First-principles data

K8Mo6O24Th (P-1) was studied in r²SCAN, where its nearest neighbours (Mo–O) equals 1.74 Å, its nearest neighbours (Th–O) equals 2.32 Å and its nearest neighbours (K–O) equals 2.62 Å.

Cu4Ni3Zn (C2/m) was studied in r²SCAN, where its nearest neighbours (Cu–Cu) equals 2.47 Å, its nearest neighbours (Ni–Ni) equals 2.47 Å and its nearest neighbours (Ni–Zn) equals 2.49 Å.

Ag2AlMgS4 (I-4) was studied in r²SCAN, where its nearest neighbours (Al–S) equals 2.25 Å, its nearest neighbours (Mg–S) equals 2.45 Å and its nearest neighbours (Ag–S) equals 2.52 Å.

Y3In3ZrSe8 (R-3m) was studied in r2SCAN+rVV10, where its nearest neighbours (Zr–Se) equals 2.73 Å, its nearest neighbours (Y–Se) equals 2.84 Å and its nearest neighbours (In–Se) equals 3.20 Å.

Within r²SCAN, BiIrSb (P2_1/c) is found to have a nearest neighbours (Ir–Sb) of 2.61 Å and a nearest neighbours (Ir–Bi) of 2.79 Å.

CaGe2 (P-3m1) was studied in r²SCAN, where its nearest neighbours (Ge–Ge) equals 2.52 Å and its nearest neighbours (Ca–Ge) equals 3.02 Å.

Br7Rb4U (C2/m) was studied in r2SCAN+U, where its nearest neighbours (U–Br) equals 2.87 Å and its nearest neighbours (Rb–Br) equals 3.25 Å.

Within r²SCAN, La4Ru (I4_1/amd) is found to have a nearest neighbours (La–Ru) of 2.69 Å.

Within r²SCAN, AlCV2 MAX phase (P6_3/mmc) is found to have a nearest neighbours (V–C) of 2.01 Å and a nearest neighbours (V–Al) of 2.72 Å.

Within r²SCAN, Au4BaCa2 (Immm) is found to have a nearest neighbours (Au–Au) of 2.86 Å, a nearest neighbours (Ca–Au) of 3.03 Å and a nearest neighbours (Ba–Au) of 3.39 Å.

LuCu6O8Br (Fm-3m) was studied in r²SCAN, where its nearest neighbours (Cu–O) equals 1.91 Å, its nearest neighbours (Lu–O) equals 2.28 Å and its nearest neighbours (Cu–Br) equals 3.24 Å.

Within r²SCAN, Co3CuTi4 (Pmmm) is found to have a nearest neighbours (Ti–Co) of 2.57 Å and a nearest neighbours (Ti–Cu) of 2.61 Å.

SrRhPdGa2 (P4/nmm) was studied in r²SCAN, where its nearest neighbours (Rh–Ga) equals 2.50 Å, its nearest neighbours (Pd–Ga) equals 2.55 Å and its nearest neighbours (Sr–Pd) equals 3.32 Å.

Within r2SCAN+rVV10, C24H26Br2Si2 (P-1) is found to have a nearest neighbours (C–H) of 1.08 Å, a nearest neighbours (C–C) of 1.22 Å, a nearest neighbours (Si–C) of 1.83 Å and a nearest neighbours (C–Br) of 1.90 Å.

BrCuI3In (P1) was studied in r2SCAN+rVV10, where its nearest neighbours (Cu–Br) equals 2.47 Å, its nearest neighbours (In–Br) equals 2.57 Å and its nearest neighbours (Cu–I) equals 2.58 Å.

Within r²SCAN, FrH2N (P2_1/m) is found to have a nearest neighbours (N–H) of 1.02 Å and a nearest neighbours (Fr–N) of 3.20 Å.

La7Pt2Te2 (Imm2) was studied in r²SCAN, where its nearest neighbours (La–Pt) equals 2.99 Å and its nearest neighbours (La–Te) equals 3.34 Å.

CsEuCr2O8 (P-3m1) was studied in r²SCAN, where its nearest neighbours (Cr–O) equals 1.60 Å, its nearest neighbours (Eu–O) equals 2.29 Å and its nearest neighbours (Cs–O) equals 3.26 Å.

AgCl6PuRb (P-31c) was studied in r2SCAN+rVV10, where its nearest neighbours (Pu–Cl) equals 2.61 Å, its nearest neighbours (Ag–Cl) equals 2.73 Å and its nearest neighbours (Rb–Cl) equals 3.23 Å.

Within r²SCAN, CoGaSn (I4/mmm) is found to have a nearest neighbours (Co–Ga) of 2.40 Å and a nearest neighbours (Co–Sn) of 2.59 Å.

IrNb2Ru5 (Pbam) was studied in r²SCAN, where its nearest neighbours (Nb–Ru) equals 2.72 Å, its nearest neighbours (Ru–Ir) equals 2.73 Å and its nearest neighbours (Ru–Ru) equals 2.74 Å.

Within r²SCAN, CsO8S2Sb (P2_12_12_1) is found to have a nearest neighbours (S–O) of 1.44 Å, a nearest neighbours (Sb–O) of 2.06 Å and a nearest neighbours (Cs–O) of 3.09 Å.

Ba3LaTa3O12 (R3m) was studied in r²SCAN, where its nearest neighbours (Ta–O) equals 1.87 Å, its nearest neighbours (La–O) equals 2.44 Å and its nearest neighbours (Ba–O) equals 2.70 Å.

Within r2SCAN+rVV10, C24H20N4O4 (P-1) is found to have a nearest neighbours (H–N) of 1.04 Å, a nearest neighbours (C–H) of 1.08 Å, a nearest neighbours (C–O) of 1.25 Å, a nearest neighbours (C–N) of 1.34 Å and a nearest neighbours (C–C) of 1.37 Å.

Ag2BaSiTe4 (I222) was studied in r2SCAN+rVV10, where its nearest neighbours (Si–Te) equals 2.52 Å, its nearest neighbours (Ag–Te) equals 2.74 Å and its nearest neighbours (Ba–Te) equals 3.59 Å.

HfRb3Te6U2 (C2/m) was studied in r2SCAN+rVV10, where its nearest neighbours (Hf–Te) equals 2.95 Å, its nearest neighbours (U–Te) equals 3.16 Å and its nearest neighbours (Rb–Te) equals 3.55 Å.

Cl6KMgPb (P-31c) was studied in r2SCAN+rVV10, where its nearest neighbours (Mg–Cl) equals 2.51 Å, its nearest neighbours (Pb–Cl) equals 2.71 Å and its nearest neighbours (K–Cl) equals 3.09 Å.

W3Mo13 (Amm2) was studied in r²SCAN, where its nearest neighbours (Mo–Mo) equals 2.73 Å and its nearest neighbours (W–Mo) equals 2.73 Å.

Within r²SCAN, CuIr5La8 (I-4) is found to have a nearest neighbours (La–Ir) of 2.83 Å and a nearest neighbours (La–Cu) of 2.97 Å.

Within r²SCAN, CuLa4Rh (P2_1/m) is found to have a nearest neighbours (La–Rh) of 2.81 Å and a nearest neighbours (La–Cu) of 2.96 Å.

Ge3Ru3Sc2Zr (Amm2) was studied in r²SCAN, where its nearest neighbours (Ru–Ge) equals 2.47 Å, its nearest neighbours (Sc–Ge) equals 2.74 Å and its nearest neighbours (Zr–Ge) equals 2.77 Å.

Within r2SCAN+rVV10, Fr2Pd3Po4 (Fmmm) is found to have a nearest neighbours (Pd–Po) of 2.71 Å and a nearest neighbours (Fr–Po) of 4.04 Å.